DFT results

Task: estimate the r²SCAN+rVV10 result for C8H10Br2 (space group C2/c).
Answer: average QTAIM atomic volume of C 9.2 Å³, average QTAIM atomic volume of H 6.2 Å³ and average QTAIM atomic volume of Br 34.8 Å³

Task: estimate the r2SCAN result for La2CuGeN (space group P2_1/m).
Answer: average QTAIM atomic volume of La 22.4 Å³, average QTAIM atomic volume of Cu 16.2 Å³, average QTAIM atomic volume of Ge 30.4 Å³ and average QTAIM atomic volume of N 15.4 Å³

Task: estimate the r2SCAN result for Sr4Cu3Si (space group Pmm2).
Answer: average QTAIM atomic volume of Sr 23.6 Å³, average QTAIM atomic volume of Cu 32.0 Å³ and average QTAIM atomic volume of Si 36.0 Å³

Q: What does r2SCAN give for TaPd8Au2 (space group C2/m)?
A: The average QTAIM atomic volume of Ta is 12.5 Å³, the average QTAIM atomic volume of Pd is 15.4 Å³ and the average QTAIM atomic volume of Au is 17.5 Å³.

Task: estimate the r2SCAN result for Y2Nb3Ge4 (space group P2_1/c).
Answer: average QTAIM atomic volume of Y 15.2 Å³, average QTAIM atomic volume of Nb 16.9 Å³ and average QTAIM atomic volume of Ge 22.1 Å³

Task: estimate the r2SCAN result for MoPd6Cu (space group P4/mmm).
Answer: average QTAIM atomic volume of Mo 13.1 Å³, average QTAIM atomic volume of Pd 15.2 Å³ and average QTAIM atomic volume of Cu 11.7 Å³

Q: What does r²SCAN+rVV10 give for C12H11Br2CuN3 (space group P21)?
A: The average QTAIM atomic volume of Cu is 11.6 Å³, the average QTAIM atomic volume of C is 9.9 Å³, the average QTAIM atomic volume of N is 12.7 Å³, the average QTAIM atomic volume of H is 6.3 Å³ and the average QTAIM atomic volume of Br is 35.5 Å³.

Q: What does r2SCAN give for BaAu2Zn3 (space group P6/mmm)?
A: The average QTAIM atomic volume of Ba is 26.1 Å³, the average QTAIM atomic volume of Au is 24.0 Å³ and the average QTAIM atomic volume of Zn is 17.0 Å³.